amorphous SiO2 with 4.1 OH per nm², reaction O-[C4H12NSi]* + MoCl5 → O-MoCl4* + [C4H12NSi]Cl at a full inhibitor layer of bis(dimethylamino)dimethylsilane (bound by SiMe2(NMe2)2 + H* → SiC4H12N* + C2H7N; 2.1 per nm²), less one molecule per cell,, 1.45 nm² cell, gas at 10 Pa | transition-state theory on optB88-vdW//r2SCAN+rVV10 (remark: not checked against measurements; one patch of a glass that a learned potential made; the reference layer relaxed to a lower form; the slab has a lower form; with estimated vibrations) | lg(k/s⁻¹) for the reaction starting from the adsorbed state, 400 °C: -2.9
gas-phase ligand exchange between AlF3 and SiCl4 to form AlClF2 and SiCl3F | transition-state theory with Eckart tunneling on PBE0-D3(BJ)//ωB97X-D3(BJ) (remark: not checked against measurements) | base-10 logarithm of the limiting high-pressure rate constant k∞ in cm³ molecule⁻¹ s⁻¹ at 100 °C: -15.3 | base-10 logarithm of the limiting high-pressure rate constant k∞ in cm³ molecule⁻¹ s⁻¹ at 200 °C: -15.0 | base-10 logarithm of the limiting high-pressure rate constant k∞ in cm³ molecule⁻¹ s⁻¹ at 300 °C: -14.8 | base-10 logarithm of the limiting high-pressure rate constant k∞ in cm³ molecule⁻¹ s⁻¹ at 400 °C: -14.7
a (001) superlattice of rock-salt SrO and BaO, 2 and 1 cation planes in turn, stress-free, space group I4/mmm | DD-PBE0 on r2SCAN+rVV10 geometries (remark: not checked against measurements) | theoretical bandgap energy: 4.38 eV
adsorbed CH3CHO on Ru(0001) | rev-vdW-DF2 (remark: this method missed its lab check on binding energies) | ΔG_ads (harmonic approximation, 200 °C, 10 Pa): 0.12 eV | ΔG_ads (harmonic approximation, 300 °C, 10 Pa): 0.40 eV | ΔG_ads (harmonic approximation, 400 °C, 10 Pa): 0.67 eV
single Cl-for-O substitution in a low-density model of amorphous InGaZnO4 at 5.24 g/cm³, EF at CBM, vs. ½Cl2 and ½O2, original O-site coordination: 1 Ga (1.82 Å) + 2 In (2.15, 2.19 Å) | HSE06 hybrid DFT (remark: a learned potential made the glass; not checked against measurements; one site in one model) | E_form, charge state +1: 1.42 eV
In-Ga-O in the amorphous phase (In:Ga at. ratio 1:5), O atom (bonded to 1 In and 3 Ga at 1.93 to 2.11 Å), undefected host, quenched structure no. 2 | LAK on r2SCAN geometries (remark: such values missed their lab check; a learned potential made the glass) | ¹⁷O C_Q: 1.51 MHz
Ti(NMe2)4 adsorbed on bare anatase TiO2(101), non-dissociative adsorption, θ = 0.52 nm⁻² | r2SCAN+rVV10 (remark: partly dissociated, with a bond stretched by over 18%; at best metastable, as a reacted form is lower in r2SCAN+rVV10) | net Bader charge of the adsorbate: 0.42 e | adsorption-induced vacuum level shift: -0.80 eV
SiH4 adsorbed on amorphous Si3N4 with 4.3 F and 4.3 NH per nm², coverage 0.86 per nm², intact | RPBE-D3//r2SCAN+rVV10 (remark: not checked against measurements; one small patch, and a learned potential made the glass; the surface is metastable, as it has a lower form) | Ead (negative values indicate attraction to the surface): -0.30 eV
vacuum-separated Hf0.5Zr0.5O2 (101) slab containing 8 cation planes and constructed from the non-centrosymmetric orthorhombic structure (space group Pca2_1), polar c axis, alternating Hf and Zr planes, 1×2 supercell, 1 OH⁻ adsorbed on the positive surface and 1 H⁺ on the negative surface per 74 Å² cell | r2SCAN+rVV10 (remark: not checked against measurements; sensitive to the arrangement of H; the k-mesh can miss a band edge) | ionization energy (IE) of the surface toward which the polarization points: 5.48 eV | ionization potential (IP) of the negative polar face: 6.18 eV | electron affinity of the positive polar surface: 2.12 eV | EA (negative polar face): 2.82 eV | theoretical bandgap energy (counting any surface states): 3.36 eV
monolayer HfSe2 on a polar monolayer of α-In2Se3-type Ga2Se3, 1×1 on 1×1 cells, the polar layer strained to fit, the polar layer's dipole towards HfSe2, which lies on its fourfold side | optB86b-vdW (remark: not checked against measurements; rough, as the gap is nearly or fully closed) | interlayer BE: 21.54 meV/Å² | interlayer separation measured between the facing planes of atoms: 3.080 angstrom
monoclinic HfO2 (P21/c, no. 14), Hg substitutional on Hf, spin state with total moment 0 μB for defect charge 0 and 1 μB for defect charge -1 | DD-r2SCAN (remark: a lower electronic state was found; such values missed their lab check) | ΔE_rel at q = 0, initial geometry q = -1: 1.64 eV | ΔE_rel at q = -1, initial geometry q = 0: 4.37 eV
gas-phase reaction Al(NMe2)2(OiPr) → Al(NMe2)2 + OiPr | ωB97M(2)//PBE0-D3(BJ) (remark: not checked against measurements) | bond dissociation enthalpy (BDE) at 298 K: 487.6 kJ/mol
BuOH adsorbed on TiN(111), with a full layer of O in the places of the next N, non-dissociative adsorption, θ = 1.08 nm⁻² | r2SCAN+rVV10 (remark: an idealized termination; a bond of the surface opens) | shortest O-Ti bond length between adsorbate and surface: 2.05 angstrom | largest adsorption-induced change in C-O bond length: 0.047 angstrom
NH2NH adsorbed on Rh(111) precovered with 9.9 F per nm², 1.01 nm² cell | optB88-vdW//rev-vdW-DF2 (remark: the same calculation in rev-vdW-DF2 missed its lab check on clean surfaces) | E_f (vs. NH3(g), H2(g)): -0.34 eV | ΔΔE_ads vs. clean surface (positive = weaker binding): -0.81 eV
Mo(CH2CHCH2)Cp(CO)2 adsorbed on Mo(110) | detailed balance with unit sticking on optB88-vdW//rev-vdW-DF2 (remark: the same calculation in rev-vdW-DF2 missed its lab check on binding energies) | lg(k_des/s⁻¹) at T = 200 °C: -32.4 | lg(k_des/s⁻¹) at T = 300 °C: -23.2 | lg(k_des/s⁻¹) at T = 400 °C: -16.7
gaseous CH3CHCCCH2, 10 Pa in a N2 background of 100 Pa | unimolecular rate theory on CCSD(T)//PBE0-D3(BJ) (remark: the same calculation in ωB97M-V missed its lab check on main-group rates; faster routes may be missing) | log10 of the upper limit to the total single-step unimolecular decomposition rate in s⁻¹ at 100 °C: -28.9 | log10 of the upper limit to the total single-step unimolecular decomposition rate in s⁻¹ at 200 °C: -19.1 | log10 of the upper limit to the total single-step unimolecular decomposition rate in s⁻¹ at 300 °C: -12.6 | log10 of the upper limit to the total single-step unimolecular decomposition rate in s⁻¹ at 400 °C: -8.0 | minimum possible temperature for the overall single-step unimolecular decomposition rate to reach 0.01 s⁻¹: 600 °C
the aqueous equilibrium [Ti(OH)4(H2O)2] + HCO3⁻ + H⁺ ⇌ [Ti(HCO3)(OH)3(H2O)2] + H2O, ligand, in any protonation state: carbonate | ωB97M-V/SMD//B3LYP-D4 with no outer waters and a literature proton hydration energy (remark: not checked against measurements, and ωB97M-V/SMD's mean absolute error on binding constants is 8.1 log units) | decimal logarithm of the equilibrium constant K at 25 °C: 7.7 | standard Gibbs free energy change for the reaction at 25 °C: -43.8 kJ/mol
diamond cubic Si (Fd-3m), interstitial Ti, net spin 3 μB at charge +1 and 2 μB at charge 0 | r2SCAN meta-GGA (remark: this level is far from its measurements; such values missed their lab check) | full width at half maximum of the emission band at 0 K for hole capture at charge 0: 0.08 eV
B-substituted Ga0.75Sc0.25N in the layered hexagonal phase, kept flat, with B at 4.17% cation-site occupancy, no applied stress, one SQS realization with cell contents Ga34Sc12B2N48 | HSE06 on r2SCAN+rVV10 geometries (remark: not checked against measurements) | E_VBM − E_VBM(wurtzite), aligned at the anions: 0.78 eV | conduction band edge position relative to the wurtzite conduction band edge, aligned at the anions: -0.12 eV
Nd-doped monoclinic HfO2 (P21/c) with Nd on 12.5% of cation sites and charge-compensating vacancies on 3.12% of O sites, no applied stress, one SQS realization with cell contents Hf28Nd4O62 | DFT (PBEsol) (remark: not checked against measurements) | average high-frequency dielectric constant ε∞: 4.87
C14 Laves phase LuOs2 | r2SCAN meta-GGA (remark: not checked against measurements) | Lu s-orbital share of the PDOS at EF: 2 % | PDOS_Lu-d(EF)/ΣPDOS(EF): 14 % | Os s-orbital share of the PDOS at EF: 2 % | Os-p fraction of the projected DOS at the Fermi energy: 3 % | PDOS_Os-d(EF)/ΣPDOS(EF): 79 %
the reaction 3/2 MoSi2(s) + Mo(N(CH3)2)4(g) → Si3N4(s) + 5/2 MoC(s) + H2(g) + 11/2 CH4(g) | rev-vdW-DF2 (remark: this method missed its lab check, putting depositions too far uphill) | ΔE_elec of reaction: -10.64 eV | Gibbs free energy change at 200 °C for gaseous reactants and products each at 1 bar: -14.17 eV | Gibbs free energy change at 300 °C for gaseous reactants and products each at 1 bar: -14.76 eV | Gibbs free energy change at 400 °C for gaseous reactants and products each at 1 bar: -15.35 eV
t-phase ZrO2 (P42/nmc) with 3.12% Ca (cation-site basis) and 1.56% compensating O vacancies (O-site basis), no applied stress, one SQS realization with cell contents Zr31CaO63 | HSE06 hybrid DFT (remark: not checked against measurements) | theoretical bandgap energy (counting any defect levels): 5.54 eV
interstitial H near the interface of HfO2 on In-terminated InP(001), 1.5 Å into the InP from interface 2, the lower cation-terminated (001) face of InP against HfO2, bonded to 1 P at charge +1, bonded to 1 P at charge -1 | TASK (remark: one site in one model; the same calculation in HSE06 missed its lab check) | (+1/-1) charge transition level above the VBM of InP: 1.69 eV
an isolated pair of neutral Ru and Pt atoms, lowest electronic state found, classical scattering by the repulsive part of the potential, by centre-of-mass energy | scalar-relativistic PBE0 (remark: not checked against measurements) | σMT(E = 100 eV): 4.96 Å² | σMT(E = 300 eV): 3.36 Å² | σMT(E = 1000 eV): 2.02 Å² | σMT(E = 3000 eV): 1.14 Å²
AlN, layered hexagonal, buckling suppressed by constraint, cation-site dopants Ca (16.7%) and Ta (8.33%), no applied stress, one SQS realization with cell contents Al36Ca8Ta4N48 | DFT (PBEsol) (remark: not checked against measurements) | lattice parameter a: 3.447 angstrom | lattice constant c: 4.295 angstrom
amorphous multicomponent oxide with In, Ga and Zn cations in a mole ratio of 1:1:2, Zn atom (bonded to 4 O; 2.87 Å from the defect) at an O vacancy holding one H (charge +1; as H on metal; the missing O was bonded to 1 In, 1 Ga and 2 Zn; nearest metals Zn at 1.6 Å, In at 2.0 Å, Ga at 2.5 Å, Zn at 3.1 Å and Zn at 3.3 Å) | r2SCAN meta-GGA (remark: such values missed their lab check; a learned potential made the glass; includes a lasting rearrangement of the glass) | ⁶⁷Zn quadrupolar coupling constant C_Q: -34.6 MHz | quadrupolar asymmetry: 0.26
interstitial O in amorphous Ga-Zn-O with an Ga/Zn atomic ratio of 1/5, at a site where it relaxes in charge state 0 to a peroxide ion, with O–Zn bonds of 2.03, 2.04 and 2.06 Å on one O and 1.93 and 2.10 Å on the other | HISS (remark: a learned potential made the glass; not checked against measurements, and a related check on crystals missed; one site in one model) | E_CBM - E(0/2−): 1.32 eV | E(0/2−) - E_VBM: 2.18 eV
clean W(110) surface, reaction [I]* + MoCl5 → Cl* + [I]MoCl4* at a full inhibitor layer of iodoethane (bound by EtI → C2H4* + I* + ½ H2; 2.7 per nm²), lateral cell area 1.48 nm², under 10 Pa of gas | transition-state theory on rev-vdW-DF2//r2SCAN+rVV10 (remark: not checked against measurements; the adsorbed precursor is ionized, so this holds only at about one per cell; the product can fall back, so it assumes a further step that takes 1 s; with estimated vibrations) | log10 of the net rate per site in s⁻¹ at 250 °C, for this reaction in the absence of competing ones: -5.5 | log10 of the net rate per site in s⁻¹ at 400 °C, for this reaction in the absence of competing ones: -7.6 | log10 of the net rate per site in s⁻¹ at 550 °C, for this reaction in the absence of competing ones: -8.9
Al3Sc (Pm-3m, no. 221), free-standing wire, 1.68 nm across and running along [111],, modeled as a periodic Al69Sc23 cell of 92 atoms | r2SCAN meta-GGA | N(EF): 0.448 states/(eV atom)
MoCoB (Pnma, no. 62), structure optimized with r2SCAN, axes chosen so that c > a > b | r2SCAN with spin–orbit coupling + Boltzmann transport with a constant mean free path (remark: not checked against measurements) | transverse orbital magnetoresistance Δρ/ρ at Bλ = 100 T nm (averaged over three axes): 2.4 % | transverse orbital magnetoresistance Δρ/ρ at Bλ = 1000 T nm (averaged over three axes): 65 % | orbital LMR at B × MFP = 100 T nm (mean of three axes): 0.56 % | orbital LMR at B × MFP = 1000 T nm (mean of three axes): 11 %
an isolated pair of neutral Mg and Tl atoms, lowest electronic state found, relative to the separate atoms | scalar-relativistic PBE0 (remark: not checked against measurements) | pair potential V(r) at r = 0.25 Å: 9194.3 eV | pair potential V(r) at r = 0.3 Å: 5907.1 eV | pair potential V(r) at r = 0.35 Å: 3990.0 eV | pair potential V(r) at r = 0.4 Å: 2794.6 eV | pair potential V(r) at r = 0.45 Å: 2002.0 eV | pair potential V(r) at r = 0.5 Å: 1457.3 eV